Task: estimate the r²SCAN+rVV10//rev-vdW-DF2 result for Mo-covered tetragonal MoSi2(112) surface with Si termination (atomic Mo adlayer) (1.24 nm² cell) (remark: not checked against measurements; at best metastable in rev-vdW-DF2; lies above a mixture of thinner and denser layers in rev-vdW-DF2; may be far too high, as forms that rebuild the surface were set aside).
Answer: adsorbate formation energy averaged over the layer, 11.3 nm⁻², taking Mo(s) as the zero of energy for Mo 0.68 eV